| formula | case | theory | remark | stored energy of the relaxed damage [eV] |
|---|---|---|---|---|
| molybdenum disulfide | Mo knock-on, 2H polytype, 6-fold S-coordinated, 150-atom supercell at 0 K, r2SCAN+rVV10 lattice constants, recoil along [0.69 0.31 -1 -0.51], 31° from the nearest bond direction, impact parameter 1.2 Å to the S atom 2.1 Å ahead, single trajectory at a 22.6 eV recoil | DFT (r2SCAN) | not checked against measurements | 8.80 |